crystal	space group	system	theory	result
Ti2S3Se	C2/m	on the lattice of Zr2S3Se	r²SCAN+D3(BJ)	mean distance to the nearest neighbour 2.442 Å; mean distance from the Ti site to its 6 nearest neighbours 2.520 Å
NiZrF6	Fm-3m	-	AM05	volume 16.0 Å³/atom
ordered Mg0.8Cd0.2S	I-4m2	-	PBEsol	energy of formation -1.26 eV/atom
CdHfN2	I-42d	-	MACE-MPA-0+D3(BJ) (machine-learned potential)	shear modulus (Hill average) 41.26 GPa; Young's modulus (Hill average) 111.7 GPa; elastic constant C11 152.6 GPa; elastic constant C12 108.4 GPa; elastic constant C13 112.0 GPa; elastic constant C33 182.5 GPa
Ba3La	Fm-3m	-	HSE06	density of states within about 0.2 eV of the Fermi level 0.929 states/eV per atom; mean Fermi velocity 3.855 10⁵ m/s; shear modulus (Hill average) 9.12 GPa; Young's modulus (Hill average) 21.72 GPa; elastic constant C11 18.79 GPa; elastic constant C12 8.19 GPa
La2Pd2PBiO2	P4mm	at 5 GPa	r²SCAN+D3(BJ)-ATM	density of states within about 0.2 eV of the Fermi level 0.417 states/eV per atom
Zr2RuIn	P4/mmm	-	r2SCAN	volume 20.0 Å³/atom
Mg2YCo2	I4/mmm	-	PBEsol	bulk modulus 76 GPa
Zn5S2SeTe2	R3m	uniaxial strain ∥ [1-100]: +1%	r2SCAN	calculated band gap 0.82 eV
InGa4PAs4	R3m	at 3 GPa	PET-OMat-S+D3(BJ) (machine-learned potential)	volume 22.5 Å³/atom
Ba2Ga3Si	P-6m2	-	PBEsol	density of states within about 0.2 eV of the Fermi level 0.683 states/eV per atom; shear modulus (Hill average) 32.12 GPa; Young's modulus (Hill average) 78.21 GPa; elastic constant C11 94.51 GPa; elastic constant C12 32.98 GPa; elastic constant C13 21.63 GPa
WRh7	Fm-3m	-	r2SCAN	density 13.50 g/cm³; mean distance to the nearest neighbour 2.699 Å; lattice constant a 7.634 Å; mean distance from the W site to its 12 nearest neighbours 2.699 Å